Calculated properties

[r2SCAN meta-GGA] Ca2ScGaS5 (space group Cmc21, No. 36): B/G ratio = 1.77, longitudinal elastic wave velocity (v_l) = 5.55 km/s, v_t = 3.16 km/s, average sound velocity = 3.51 km/s, Debye temp. = 378 K, lower limit of lattice thermal conductivity = 0.86 W m-1 K-1
[r2SCAN+U] MnCr2MoO8 (space group Cmmm, No. 65) (remark: metallic, and in good metals electrons carry most of the heat): B/G ratio = 2.09, longitudinal elastic wave velocity (v_l) = 8.46 km/s, v_t = 4.58 km/s, average sound velocity = 5.11 km/s, Debye temp. = 705 K, lower limit of lattice thermal conductivity = 2.1 W m-1 K-1
[r2SCAN meta-GGA] half-Heusler ZrRhSb: B/G ratio = 2.15, longitudinal elastic wave velocity (v_l) = 5.35 km/s, v_t = 2.87 km/s, average sound velocity = 3.20 km/s, Debye temp. = 347 K, lower limit of lattice thermal conductivity = 0.82 W m-1 K-1
[r2SCAN meta-GGA] pyrochlore Yb2Ti2O7: B/G ratio = 1.84, longitudinal elastic wave velocity (v_l) = 6.92 km/s, v_t = 3.88 km/s, average sound velocity = 4.32 km/s, Debye temp. = 571 K, lower limit of lattice thermal conductivity = 1.6 W m-1 K-1
[r2SCAN meta-GGA] Ti20Si12C (space group P2/m, No. 10) (remark: metallic, and in good metals electrons carry most of the heat): B/G ratio = 1.41, longitudinal elastic wave velocity (v_l) = 8.25 km/s, v_t = 4.99 km/s, average sound velocity = 5.51 km/s, Debye temp. = 667 K, lower limit of lattice thermal conductivity = 1.7 W m-1 K-1
[r2SCAN meta-GGA] Mg5Pt6Sn (space group Cmmm) (remark: metallic, and in good metals electrons carry most of the heat): B/G ratio = 2.08, longitudinal elastic wave velocity (v_l) = 4.39 km/s, v_t = 2.37 km/s, average sound velocity = 2.65 km/s, Debye temp. = 314 K, lower limit of lattice thermal conductivity = 0.81 W m-1 K-1
[r2SCAN meta-GGA] DyBi2O4I (space group P4/mmm, No. 123): B/G ratio = 1.75, longitudinal elastic wave velocity (v_l) = 3.87 km/s, v_t = 2.20 km/s, average sound velocity = 2.45 km/s, Debye temp. = 276 K, lower limit of lattice thermal conductivity = 0.66 W m-1 K-1
[r2SCAN meta-GGA] marcasite-type RuTe2 (space group Pnnm, No. 58): B/G ratio = 1.52, longitudinal elastic wave velocity (v_l) = 5.03 km/s, v_t = 2.98 km/s, average sound velocity = 3.30 km/s, Debye temp. = 345 K, lower limit of lattice thermal conductivity = 0.75 W m-1 K-1
[r2SCAN meta-GGA] Ba2In5Ge3 (space group P-4m2, No. 115) (remark: metallic, and in good metals electrons carry most of the heat): B/G ratio = 2.66, longitudinal elastic wave velocity (v_l) = 3.25 km/s, v_t = 1.63 km/s, average sound velocity = 1.83 km/s, Debye temp. = 179 K, lower limit of lattice thermal conductivity = 0.39 W m-1 K-1
[r2SCAN meta-GGA] CaMg5Rh2 (space group Immm, No. 71) (remark: metallic, and in good metals electrons carry most of the heat): B/G ratio = 2.20, longitudinal elastic wave velocity (v_l) = 4.74 km/s, v_t = 2.52 km/s, average sound velocity = 2.82 km/s, Debye temp. = 303 K, lower limit of lattice thermal conductivity = 0.71 W m-1 K-1
[r2SCAN meta-GGA] SrPd2GeSb (space group P4/nmm, No. 129) (remark: metallic, and in good metals electrons carry most of the heat): B/G ratio = 3.28, longitudinal elastic wave velocity (v_l) = 4.02 km/s, v_t = 1.87 km/s, average sound velocity = 2.11 km/s, Debye temp. = 226 K, lower limit of lattice thermal conductivity = 0.56 W m-1 K-1
[r2SCAN meta-GGA] CaAg4F6 (space group P1, No. 1): B/G ratio = 7.60, longitudinal elastic wave velocity (v_l) = 3.63 km/s, v_t = 1.21 km/s, average sound velocity = 1.38 km/s, Debye temp. = 169 K, lower limit of lattice thermal conductivity = 0.57 W m-1 K-1
[r2SCAN meta-GGA] LuTi2Ga4 (space group I4/mmm, No. 139) (remark: metallic, and in good metals electrons carry most of the heat): B/G ratio = 1.62, longitudinal elastic wave velocity (v_l) = 5.05 km/s, v_t = 2.94 km/s, average sound velocity = 3.26 km/s, Debye temp. = 376 K, lower limit of lattice thermal conductivity = 0.91 W m-1 K-1
[r2SCAN+U] Sr2Co(SeO3)3 (space group P-1, No. 2): B/G ratio = 1.98, longitudinal elastic wave velocity (v_l) = 4.19 km/s, v_t = 2.30 km/s, average sound velocity = 2.57 km/s, Debye temp. = 309 K, lower limit of lattice thermal conductivity = 0.80 W m-1 K-1
[r2SCAN meta-GGA] Sc5ZrRu6 (space group Immm, No. 71) (remark: metallic, and in good metals electrons carry most of the heat): B/G ratio = 2.43, longitudinal elastic wave velocity (v_l) = 5.62 km/s, v_t = 2.90 km/s, average sound velocity = 3.25 km/s, Debye temp. = 380 K, lower limit of lattice thermal conductivity = 0.98 W m-1 K-1
[r2SCAN meta-GGA] Sr6FeN5 (space group P63/mcm, No. 193): B/G ratio = 2.17, longitudinal elastic wave velocity (v_l) = 5.00 km/s, v_t = 2.67 km/s, average sound velocity = 2.98 km/s, Debye temp. = 324 K, lower limit of lattice thermal conductivity = 0.77 W m-1 K-1
[r2SCAN meta-GGA] Cu2NiSnSe4 (space group C2, No. 5): B/G ratio = 2.66, longitudinal elastic wave velocity (v_l) = 4.06 km/s, v_t = 2.03 km/s, average sound velocity = 2.28 km/s, Debye temp. = 241 K, lower limit of lattice thermal conductivity = 0.57 W m-1 K-1
[r2SCAN meta-GGA] Y2Nb3Si4 (space group P41212) (remark: metallic, and in good metals electrons carry most of the heat): B/G ratio = 1.43, longitudinal elastic wave velocity (v_l) = 6.98 km/s, v_t = 4.20 km/s, average sound velocity = 4.65 km/s, Debye temp. = 527 K, lower limit of lattice thermal conductivity = 1.2 W m-1 K-1
[r2SCAN meta-GGA] Ca2MgPt3Al4 (space group P-4m2, No. 115) (remark: metallic, and in good metals electrons carry most of the heat): B/G ratio = 4.08, longitudinal elastic wave velocity (v_l) = 4.27 km/s, v_t = 1.83 km/s, average sound velocity = 2.07 km/s, Debye temp. = 230 K, lower limit of lattice thermal conductivity = 0.61 W m-1 K-1
[r2SCAN meta-GGA] TaPd5Al (space group P4/mmm) (remark: metallic, and in good metals electrons carry most of the heat): B/G ratio = 2.44, longitudinal elastic wave velocity (v_l) = 5.01 km/s, v_t = 2.58 km/s, average sound velocity = 2.89 km/s, Debye temp. = 345 K, lower limit of lattice thermal conductivity = 0.91 W m-1 K-1
[r2SCAN meta-GGA] CoAsTe (space group Pmn21): B/G ratio = 1.37, longitudinal elastic wave velocity (v_l) = 5.35 km/s, v_t = 3.25 km/s, average sound velocity = 3.59 km/s, Debye temp. = 405 K, lower limit of lattice thermal conductivity = 0.94 W m-1 K-1
[r2SCAN meta-GGA] Sr3Mg2Au4 (space group C2/m, No. 12) (remark: metallic, and in good metals electrons carry most of the heat): B/G ratio = 2.76, longitudinal elastic wave velocity (v_l) = 3.02 km/s, v_t = 1.49 km/s, average sound velocity = 1.67 km/s, Debye temp. = 167 K, lower limit of lattice thermal conductivity = 0.38 W m-1 K-1
[r2SCAN meta-GGA] V2CoRhGe2 (space group Pm, No. 6): B/G ratio = 2.39, longitudinal elastic wave velocity (v_l) = 6.19 km/s, v_t = 3.21 km/s, average sound velocity = 3.59 km/s, Debye temp. = 436 K, lower limit of lattice thermal conductivity = 1.2 W m-1 K-1
[r2SCAN meta-GGA] Mn4InC2As (space group P-6m2, No. 187) (remark: metallic, and in good metals electrons carry most of the heat): B/G ratio = 1.61, longitudinal elastic wave velocity (v_l) = 5.87 km/s, v_t = 3.42 km/s, average sound velocity = 3.79 km/s, Debye temp. = 492 K, lower limit of lattice thermal conductivity = 1.3 W m-1 K-1
[r2SCAN+U] Sr2CoPdO6 (space group P-1): B/G ratio = 2.62, longitudinal elastic wave velocity (v_l) = 5.53 km/s, v_t = 2.78 km/s, average sound velocity = 3.12 km/s, Debye temp. = 402 K, lower limit of lattice thermal conductivity = 1.2 W m-1 K-1
[r2SCAN meta-GGA] Ca2Ir5B4 (space group Fmmm) (remark: metallic, and in good metals electrons carry most of the heat): B/G ratio = 1.86, longitudinal elastic wave velocity (v_l) = 5.42 km/s, v_t = 3.04 km/s, average sound velocity = 3.38 km/s, Debye temp. = 419 K, lower limit of lattice thermal conductivity = 1.1 W m-1 K-1
[r2SCAN meta-GGA] ScHf2NiCu2Al3 (space group Amm2) (remark: metallic, and in good metals electrons carry most of the heat): B/G ratio = 1.88, longitudinal elastic wave velocity (v_l) = 5.43 km/s, v_t = 3.03 km/s, average sound velocity = 3.37 km/s, Debye temp. = 399 K, lower limit of lattice thermal conductivity = 1.0 W m-1 K-1
[r2SCAN meta-GGA] BaZnOS (space group Cmcm, No. 63): B/G ratio = 1.70, longitudinal elastic wave velocity (v_l) = 4.73 km/s, v_t = 2.72 km/s, average sound velocity = 3.02 km/s, Debye temp. = 334 K, lower limit of lattice thermal conductivity = 0.78 W m-1 K-1
[r2SCAN meta-GGA] Zr5Nb (space group Cmmm) (remark: metallic, and in good metals electrons carry most of the heat): B/G ratio = 3.65, longitudinal elastic wave velocity (v_l) = 4.33 km/s, v_t = 1.94 km/s, average sound velocity = 2.19 km/s, Debye temp. = 231 K, lower limit of lattice thermal conductivity = 0.58 W m-1 K-1
[r2SCAN meta-GGA] Mn12Zn4CN3 (space group P4/mmm, No. 123) (remark: metallic, and in good metals electrons carry most of the heat): B/G ratio = 1.51, longitudinal elastic wave velocity (v_l) = 6.03 km/s, v_t = 3.58 km/s, average sound velocity = 3.96 km/s, Debye temp. = 510 K, lower limit of lattice thermal conductivity = 1.4 W m-1 K-1
[r2SCAN meta-GGA] GdBi2O4Br (space group P4/mmm, No. 123): B/G ratio = 1.83, longitudinal elastic wave velocity (v_l) = 3.86 km/s, v_t = 2.17 km/s, average sound velocity = 2.42 km/s, Debye temp. = 276 K, lower limit of lattice thermal conductivity = 0.67 W m-1 K-1
[r2SCAN meta-GGA] MnPd5Ga (space group P4/mmm, No. 123) (remark: metallic, and in good metals electrons carry most of the heat): B/G ratio = 3.26, longitudinal elastic wave velocity (v_l) = 4.59 km/s, v_t = 2.14 km/s, average sound velocity = 2.41 km/s, Debye temp. = 288 K, lower limit of lattice thermal conductivity = 0.79 W m-1 K-1